First-principles data

[transition-state theory on HSE06-D3(BJ)//r²SCAN+rVV10] methylated amorphous SiO2 (a model of SiOCH), with 2.8 Si-CH3 and 1.4 OH per nm², carrying the product of O-H* + Ru(EtCp)(NC4H4) → O-Ru(EtCp)* + pyrrole, reaction Ru(EtCp)* + H2 → RuH* + EtCpH, 10 Pa gas pressure, 1.45 nm² cell (remark: not checked against measurements; from a constrained structure, not a true saddle; one patch of a glass that a learned potential made; the reference surface relaxed to a lower form; the slab may have a lower form; with estimated vibrations): log10 of the reactive sticking probability at 250 °C = -26.0
[transition-state theory on r²SCAN+rVV10] disordered RuO2 layer on Ru(0001), with 3.8 OH per nm² (a model of ruthenium's native oxide), reaction HfCl4 → HfCl3* + Cl* at a full inhibitor layer of 3-hexyne (bound by hexyne → C6H10*; 0.6 per nm²), 10 Pa gas pressure, 1.57 nm² cell (remark: not checked against measurements; one patch of a glass that a learned potential made; with estimated vibrations): Arrhenius activation energy referenced to the adsorbed state at 250 °C = 0.60 eV, log10 of the forward prefactor in s⁻¹ at 250 °C, with the adsorbed state as the initial state = 13.1, base-10 logarithm of the unimolecular rate constant from the adsorbed state in s⁻¹ at 250 °C = 7.3, lg(k_rev/s⁻¹), T = 250 °C = 12.6, lg(rf / s⁻¹) per site, reverse reaction excluded, T = 250 °C = 4.1
[transition-state theory on HSE06-D3(BJ)//r²SCAN+rVV10] OH-terminated a-MoO3 (4.1 OH/nm²) as a model for molybdenum native oxide, reaction O-H* + MoO2Cl2 → O-MoO2Cl* + HCl at a full inhibitor layer of ethanol (bound by EtOH + OH* → C2H5O* + H2O; 3.4 per nm²), 10 Pa gas pressure, 1.46 nm² cell (remark: not checked against measurements; from a constrained structure, not a true saddle; one patch of a glass that a learned potential made; the separated products may be too high; with estimated vibrations): log10 of the site-normalized net reaction rate in s⁻¹ at 250 °C, with competing channels neglected = -4.8, log10 of the site-normalized net reaction rate in s⁻¹ at 400 °C, with competing channels neglected = -4.0, log10 of the site-normalized net reaction rate in s⁻¹ at 550 °C, with competing channels neglected = -3.4
[transition-state theory on r²SCAN+rVV10] a-HfO2 with a surface OH coverage of 6.7 per nm², reaction Ge2H6 → GeH3* + GeH3*, 10 Pa gas pressure, 1.19 nm² cell (remark: this method missed its lab check on sticking probabilities; a lower path may exist; one patch of a glass that a learned potential made; with estimated vibrations): log10 of the forward prefactor in s⁻¹ at 250 °C, with the adsorbed state as the initial state = 11.6, base-10 logarithm of the unimolecular rate constant from the adsorbed state in s⁻¹ at 250 °C = 1.0
[r²SCAN+rVV10] bare Cu(110), reaction Ru(EtCp)2 → C14H17Ru* + H* (by C-H scission; Ru(EtCp)2 = bis(ethylcyclopentadienyl)ruthenium), 1.08 nm² cell: q_Bader of the reacting Cu atom at the transition state = 0.21 e, q_Bader of the reacting C atom at the transition state = -0.29 e, q_Bader of the reacting H atom at the transition state = -0.05 e
[r²SCAN+rVV10] NH2- and H-passivated Si(100)-(2×1) with one of each on every dimer and the NH2 groups lined up on a single side of the row, reaction Si-H* + Ru(tmm)(CO)3 → Si-Ru(CO)3(tmm·H)* (Ru(tmm)(CO)3 = tricarbonyl(trimethylenemethane)ruthenium), surface cell area 1.18 nm² (remark: this method missed its lab check on barriers; from a constrained structure, not a true saddle): reaction barrier from the adsorbed state = 1.76 eV, energy of the transition state with respect to the separated reactants = 1.27 eV
[transition-state theory on r²SCAN+rVV10] amorphous Si3N4 with 4.3 NH2 and 4.3 NH per nm², carrying the product of N-H* + MoO2(acac)2 → N-MoO2(acac)* + Hacac, reaction MoO2(acac)* + H2 → MoHO(OH)(acac)*, 10 Pa gas pressure, 2.33 nm² cell (remark: not checked against measurements; its edge-sharing tetrahedra may be unusually reactive; one patch of a glass that a learned potential made; the precursor's own reaction is doubtful; the product can fall back, so it assumes a further step that takes 1 s; the reference surface relaxed to a lower form; the slab has a lower form; with estimated vibrations): log10 of the site-normalized net reaction rate in s⁻¹ at 150 °C, with competing channels neglected = -17.9, log10 of the site-normalized net reaction rate in s⁻¹ at 250 °C, with competing channels neglected = -16.7, log10 of the site-normalized net reaction rate in s⁻¹ at 350 °C, with competing channels neglected = -15.8, log10 of the site-normalized net reaction rate in s⁻¹ at 450 °C, with competing channels neglected = -15.2
[transition-state theory on r²SCAN+rVV10] clean (110) surface of molybdenum, MoF6 adsorbed on a full inhibitor layer of butanal (bound by butanal → C4H7O* + ½ H2; 5.9 per nm²), surface cell area 1.54 nm² (remark: not checked against measurements; each molecule is taken to wait as the bound ion; the adsorbed precursor is ionized, so this holds only at about one per cell; with estimated vibrations): activation energy of non-dissociative desorption at 400 °C (Arrhenius) = 1.55 eV, log10 of the frequency factor for molecular desorption in s⁻¹ at 400 °C = 15.3, base-10 logarithm of the rate constant for desorption of the intact molecule in s⁻¹ at 250 °C = 0.4, base-10 logarithm of the rate constant for desorption of the intact molecule in s⁻¹ at 400 °C = 3.7, base-10 logarithm of the rate constant for desorption of the intact molecule in s⁻¹ at 550 °C = 5.8
[optB88-vdW//r²SCAN+rVV10] clean (110) surface of tungsten, W(CO)6 adsorbed on a full inhibitor layer of aniline (bound by aniline → C6H6N* + ½ H2; 2.7 per nm²), surface cell area 1.48 nm² (remark: not checked against measurements): molecular E_ads, negative for exothermic adsorption = -0.71 eV
[r²SCAN+rVV10] bare TiN(100), reaction [C3H3N2]* + Ru(tmm)(CO)3 → [C3H3N2]Ru(tmm)(CO)2* + CO (Ru(tmm)(CO)3 = tricarbonyl(trimethylenemethane)ruthenium) at a full inhibitor layer of imidazole (bound by imidazole → C3H3N2* + ½ H2; 3.9 per nm²), less one molecule per cell,, 1.78 nm² cell (remark: an unconfirmed saddle): q_Bader of the reacting N atom at the transition state = -1.21 e, q_Bader of the reacting Ru atom at the transition state = 0.92 e, q_Bader of the reacting C atom at the transition state = 1.08 e
[transition-state theory on optB88-vdW//r²SCAN+rVV10 (no better than guessing on published processes)] Cu(111) (bare) versus SiOCH, represented by methylated amorphous SiO2 with 2.8 Si–CH3 and 1.4 OH per nm², initial uptake of tris(tert-butoxy)(hydroxy)silane with no inhibitor, at 10 Pa precursor (remark: r2SCAN+rVV10 missed its lab check on sticking probabilities; first steps on ideal surfaces, not a film's selectivity; one patch of a glass that a learned potential made; the slab may have a lower form; this approach missed its lab check on selectivity): base-10 logarithm of the uptake rate on Cu(111) relative to SiOCH at 150 °C = 4.4, base-10 logarithm of the uptake rate on Cu(111) relative to SiOCH at 250 °C = 4.1, base-10 logarithm of the uptake rate on Cu(111) relative to SiOCH at 350 °C = 3.8
[optB88-vdW//r²SCAN+rVV10] clean TiC(100), reaction Hf(NMe2)4 → Hf(NMe2)3* + NMe2* (Hf(NMe2)4 = tetrakis(dimethylamido)hafnium), surface cell area 1.21 nm² (remark: r2SCAN+rVV10 missed its lab check on barriers; crowded by its periodic images): reaction barrier from the adsorbed state = 1.08 eV, energy of the transition state with respect to the separated reactants = -1.47 eV
[transition-state theory on rev-vdW-DF2//r²SCAN+rVV10] hydroxylated wurtzite ZnO(0001), with 5.6 bridging OH per nm², reaction O-H* + Hf(NMe2)4 → O-Hf(NMe2)3* + HNMe2 (Hf(NMe2)4 = tetrakis(dimethylamido)hafnium) at a full inhibitor layer of aniline (bound by aniline + OH* → C6H6N* + H2O; 4.9 per nm²), less one molecule per cell,, 1.44 nm² cell, gas at 10 Pa (remark: not checked against measurements; from a constrained structure, not a true saddle; its electronic state is in doubt; the polar slab has an unscreened field; with estimated vibrations): base-10 logarithm of the unimolecular rate constant from the adsorbed state in s⁻¹ at 250 °C = -30.1
[RPBE//r²SCAN+rVV10] bare WC(0001), ending in W, reaction Hf(NEtMe)4 → C12H31HfN4* + H* (by C-H scission; Hf(NEtMe)4 = tetrakis(ethylmethylamido)hafnium), 0.88 nm² cell (remark: r2SCAN+rVV10 missed its lab check on barriers; crowded by its periodic images): energy of the transition state with respect to the separated reactants = 0.93 eV
[transition-state theory on optB88-vdW//r²SCAN+rVV10] (2×2) oxygen-covered Ru(0001) surface (¼ ML in threefold hcp sites), reaction [C4H9S]* + MoO2Cl2 → Cl* + [C4H9S]MoO2Cl at a full inhibitor layer of butanethiol (bound by BuSH → C4H9S* + ½ H2; 5.7 per nm²), 10 Pa gas pressure, 1.76 nm² cell (remark: not checked against measurements; from a constrained structure, not a true saddle; the top may be a constrained point on the way into the layer; with estimated vibrations): log10 of the site-normalized net reaction rate in s⁻¹ at 250 °C, with competing channels neglected = -19.4, log10 of the site-normalized net reaction rate in s⁻¹ at 400 °C, with competing channels neglected = -15.0, log10 of the site-normalized net reaction rate in s⁻¹ at 550 °C, with competing channels neglected = -12.2
[optB88-vdW//r²SCAN+rVV10] distorted bare cubic TaN(100) surface, reaction BuSH → SBu* + H* (by S-H scission, on the surface's metal atoms; BuSH = butanethiol), surface cell area 1.54 nm² (remark: r2SCAN+rVV10 missed its lab check on barriers; a structure isn't fully relaxed; its electronic state is in doubt; the ideal slab's distortion is peculiar to this cell): reaction barrier from the adsorbed state = 0.16 eV, energy of the transition state with respect to the separated reactants = -1.16 eV